Simulation summary

PBEsol gives Al2CuRu3 (space group P-3m1, No. 164) (at the lattice parameters of NbRu3Al2) a resistivity times mean free path, ρλ (along c) of 9.467 10⁻¹⁶ Ω m². PBEsol gives Al2TiW (space group P4/mmm, No. 123) a resistivity times mean free path, ρλ (along c) of 9.834 10⁻¹⁶ Ω m². PBE predicts that B2 ZrRu (space group Pm-3m) (+3% biaxial strain in the (001) plane, other dimensions held) has a resistivity times mean free path, ρλ (along c) of 19.02 10⁻¹⁶ Ω m², an energy relative to the unstrained cell of 38.92 meV/atom and a mean in-plane stress, positive in tension of 11.43 GPa. r2SCAN predicts that AsSiW (space group P4/nmm, No. 129) (at the lattice parameters of NbSiAs) has a resistivity times mean free path, ρλ (along c) of 16.93 10⁻¹⁶ Ω m². r2SCAN gives AlB2-type B2Zr (at p = 2.5 GPa) a resistivity times mean free path, ρλ (along c) of 23.96 10⁻¹⁶ Ω m². PBEsol predicts that HfZrBSi (space group P4/mmm) (on the lattice of HfZrCSi) has a resistivity times mean free path, ρλ (along c) of 11.20 10⁻¹⁶ Ω m². PBEsol predicts that YSi2 (space group R-3m) has a resistivity times mean free path, ρλ (along c) of 24.21 10⁻¹⁶ Ω m². PBEsol predicts that Ni2Ga3 (space group P-3m1) has a resistivity times mean free path, ρλ (along c) of 17.48 10⁻¹⁶ Ω m². PBEsol predicts that hcp Zn has a resistivity times mean free path, ρλ (along c) of 7.307 10⁻¹⁶ Ω m². optB88-vdW predicts that hcp Re (at p = 7.5 GPa) has a resistivity times mean free path, ρλ (along c) of 4.438 10⁻¹⁶ Ω m². PBEsol predicts that NbSiC (space group P4/nmm) has a resistivity times mean free path, ρλ (along c) of 4.076 10⁻¹⁶ Ω m². PBEsol predicts that hexagonal close-packed Mg has a resistivity times mean free path, ρλ (along c) of 9.030 10⁻¹⁶ Ω m². r2SCAN predicts that B2CLaPt2 (space group I4/mmm, No. 139) has a resistivity times mean free path, ρλ (along c) of 10.86 10⁻¹⁶ Ω m². PBEsol predicts that TaP (space group P-6m2) has a resistivity times mean free path, ρλ (along c) of 39.62 10⁻¹⁶ Ω m². PBEsol gives CsCl-type MgPd (+1% (001) biaxial strain) a resistivity times mean free path, ρλ (along c) of 14.37 10⁻¹⁶ Ω m² and a mean in-plane stress, positive in tension of -1.675 GPa. PBEsol predicts that ZrWN (space group P4/nmm) has a resistivity times mean free path, ρλ (along c) of 14.51 10⁻¹⁶ Ω m². PBEsol gives IrLaSi3 (space group I4mm, No. 107) (-1% (001) biaxial strain) a resistivity times mean free path, ρλ (along c) of 19.36 10⁻¹⁶ Ω m², an energy relative to the unstrained cell of 2.600 meV/atom and a mean in-plane stress, positive in tension of -2.384 GPa. r2SCAN predicts that C2Re (space group P63/mmc, No. 194) (at the lattice parameters of ReB2) has a resistivity times mean free path, ρλ (along c) of 5.208 10⁻¹⁶ Ω m². r2SCAN gives Al4Cu (space group I4/m, No. 87) a resistivity times mean free path, ρλ (along c) of 5.899 10⁻¹⁶ Ω m². PBEsol gives rutile IrO2 (+2.4% (001) biaxial strain) a resistivity times mean free path, ρλ (along c) of 16.66 10⁻¹⁶ Ω m², an energy relative to the unstrained cell of 16.86 meV/atom and a mean in-plane stress, positive in tension of 10.16 GPa. r2SCAN gives NaAlSi (space group P4/nmm) a resistivity times mean free path, ρλ (along c) of 716.3 10⁻¹⁶ Ω m². PBEsol predicts that hexagonal ReB2 (space group P63/mmc) (at 16 GPa) has a resistivity times mean free path, ρλ (along c) of 5.908 10⁻¹⁶ Ω m². PBEsol predicts that Au2InSn (space group P-6m2, No. 187) has a resistivity times mean free path, ρλ (along c) of 14.41 10⁻¹⁶ Ω m², a Poisson's ratio (Hill average) of 0.386, a longitudinal speed of sound in a polycrystal of 3.203 km/s, a transverse speed of sound in a polycrystal of 1.379 km/s and an elastic Debye temperature of 165.4 K. r2SCAN predicts that LaAl2Ge2 (space group P-3m1) (+2% uniaxial strain along [0001], other dimensions held) has a resistivity times mean free path, ρλ (along c) of 68.35 10⁻¹⁶ Ω m², an energy relative to the unstrained cell of 3.647 meV/atom and a uniaxial stress, positive in tension of 2.482 GPa. PBEsol predicts that CMoZr (space group I41md, No. 109) has a resistivity times mean free path, ρλ (along c) of 23.89 10⁻¹⁶ Ω m². r2SCAN predicts that LuNi2B2C (space group I4/mmm) has a resistivity times mean free path, ρλ (along c) of 9.690 10⁻¹⁶ Ω m². PBEsol predicts that LaRh2Si2 (space group I4/mmm) has a resistivity times mean free path, ρλ (along c) of 10.88 10⁻¹⁶ Ω m². PBEsol gives AsAlNSb (space group R3m) (on the lattice of InAlNSb) a resistivity times mean free path, ρλ (along c) of 13.34 10⁻¹⁶ Ω m². PBEsol predicts that D022 NbAl3 (space group I4/mmm) has a resistivity times mean free path, ρλ (along c) of 61.07 10⁻¹⁶ Ω m². r2SCAN gives rutile-type O2Os (+1% (001) biaxial strain) a resistivity times mean free path, ρλ (along c) of 19.50 10⁻¹⁶ Ω m², an energy relative to the unstrained cell of 3.142 meV/atom and a mean in-plane stress, positive in tension of 4.728 GPa. PBEsol gives AuNa2 (space group I4/mcm, No. 140) a resistivity times mean free path, ρλ (along c) of 8.912 10⁻¹⁶ Ω m². r2SCAN gives Be (space group P63/mmc) a resistivity times mean free path, ρλ (along c) of 25.62 10⁻¹⁶ Ω m².